Computed values

AgCu2Ni (F-43m) | EAM (force field) | lowest optical phonon at the zone centre (negative if imaginary) 158.6 cm⁻¹
tetragonal GaAl2Sb3 (#119), -1% uniaxial strain along [001] | PBEsol | lowest optical phonon at the zone centre (negative if imaginary) 54.73 cm⁻¹
h-boron nitride | rev-vdW-DF2 | lowest optical phonon at the zone centre (negative if imaginary) 36.07 cm⁻¹
monoclinic SnSiS2Se2 (#10), on the lattice of SnGeS2Se2 | rev-vdW-DF2 | lowest optical phonon at the zone centre (negative if imaginary) 89.45 cm⁻¹
ZnAl (R-3m), on the lattice of CdAl | PET-MAD-S 1.6 (machine-learned potential) (remark: doubtful: it relaxed to a cell whose proportions differ from the given one's by over 8%) | lowest optical phonon at the zone centre (negative if imaginary) 66.44 cm⁻¹
tetragonal HgZrO2Se (#123) | MACE-MPA-0 (machine-learned potential) | lowest optical phonon at the zone centre (negative if imaginary) -184.4 cm⁻¹
NiAs-type manganese selenide, -2% biaxial strain in the (0001) plane | PET-OMat-S (machine-learned potential) | lowest optical phonon at the zone centre (negative if imaginary) 135.3 cm⁻¹
hcp gold | PBEsol | lowest optical phonon at the zone centre (negative if imaginary) 43.50 cm⁻¹
Ga3PAs2 (Cm), -2% uniaxial strain along [010] | GFN1-xTB (tight binding) | lowest optical phonon at the zone centre (negative if imaginary) 53.47 cm⁻¹
trigonal NbAlN2 (#164), -1.2% biaxial strain in the (0001) plane | PBE | lowest optical phonon at the zone centre (negative if imaginary) 217.7 cm⁻¹
tetragonal HfZrGeSiS8 (#82) | MACE-MPA-0 (machine-learned potential) | lowest optical phonon at the zone centre (negative if imaginary) 70.18 cm⁻¹
orthorhombic TaNbN2 (#25) | PBE | lowest optical phonon at the zone centre (negative if imaginary) 202.5 cm⁻¹
cadmium chloride, isolated sheet, +3% uniaxial strain in its plane, at right angles to a shortest lattice vector | PBE | lowest optical phonon at the zone centre (negative if imaginary) 112.5 cm⁻¹
cubic RuSi2 (#225) | r²SCAN | lowest optical phonon at the zone centre (negative if imaginary) 259.7 cm⁻¹
orthorhombic CaTiO2Se (#25) | r²SCAN | lowest optical phonon at the zone centre (negative if imaginary) -182.7 cm⁻¹
tetragonal CdCuCl4 (#82) | MACE-MPA-0 (machine-learned potential) | lowest optical phonon at the zone centre (negative if imaginary) 59.79 cm⁻¹
hexagonal AlBNP (#187) | rVV10 (remark: doubtful: it relaxed to a cell whose proportions differ from the given one's by over 8%) | lowest optical phonon at the zone centre (negative if imaginary) 42.86 cm⁻¹
BaFe2HfO6 (P4/mmm) | SevenNet-l3i5 (machine-learned potential) | lowest optical phonon at the zone centre (negative if imaginary) -245.5 cm⁻¹
hcp silver | r²SCAN | lowest optical phonon at the zone centre (negative if imaginary) 64.46 cm⁻¹
tetragonal Ba2InSbO6 (#123) | PBEsol | lowest optical phonon at the zone centre (negative if imaginary) 83.83 cm⁻¹
Ba3SnHf2O9 (P4/mmm) | MACE-MPA-0 (machine-learned potential) | lowest optical phonon at the zone centre (negative if imaginary) 66.72 cm⁻¹
tetragonal CaSrTi2O6 (#99) | PBE | lowest optical phonon at the zone centre (negative if imaginary) 44.08 cm⁻¹ | mean electronic relative permittivity 5.714 | long-wavelength refractive index (mean over directions) 2.390 | birefringence (extraordinary less ordinary index) -0.137
tantalum ditelluride, isolated sheet, +3% biaxial strain in its plane | r²SCAN | lowest optical phonon at the zone centre (negative if imaginary) 93.24 cm⁻¹
orthorhombic KLaHf2O6 (#38) | MACE-MPA-0 (machine-learned potential) | lowest optical phonon at the zone centre (negative if imaginary) -30.91 cm⁻¹